Simulation summary

[B2GP-PLYP-D3(BJ)//ωB97X-D3(BJ)] gas-phase dissociative ionization e⁻ + Mn(iPr-amd) → Mn⁺ + iPr-amd + 2 e⁻, iPr-amd: N,N'-diisopropylacetamidinato (remark: not checked against measurements): thermochemical reaction threshold ΔE(0 K) = 10.20 eV
[transition-state theory on RPBE//r2SCAN+rVV10] a-InGaZnO4 surface, OH coverage 6.9 nm⁻², reaction O-Sn(iPr)(NMe2)2* + H2O → O-Sn(iPr)(NMe2)(OH)* + HNMe2 (co-reactant's ligand exchange; following O-H* + Sn(iPr)(NMe2)3 → O-Sn(iPr)(NMe2)2* + HNMe2; the grafted Sn is bonded to two O of the surface), cell cross-section 1.16 nm² parallel to the surface (remark: r2SCAN+rVV10 missed its lab check on barriers; one patch of a glass that a learned potential made): common logarithm of the rate constant in s⁻¹ for the adsorbed reactant to cross the barrier at 300 °C = 7.6, common logarithm of the rate constant in s⁻¹ for the adsorbed reactant to cross the barrier at 400 °C = 8.4